Calculated properties

- Mg2HgZn3Te6 (P3m1): TASK average electron effective mass 0.16 mₑ
- Na6S2Se (I4/mmm): r²SCAN average electron effective mass 0.29 mₑ
- GaAl4P2N3 (C2): r²SCAN+D3(BJ) average electron effective mass 0.34 mₑ
- Au₂CdSiS₃Te (Cm): r²SCAN average electron effective mass 0.48 mₑ
- WMo₂SSe₅ (Cm): rVV10 (remark: doubtful) average electron effective mass 0.65 mₑ
- Rb₂AuCuSe₂ (C2/m): LDA average electron effective mass 0.34 mₑ
- CsLiCd3O4 (Cm): r²SCAN average electron effective mass 0.27 mₑ
- SrHgC2O6 (R-3): r²SCAN average electron effective mass 0.85 mₑ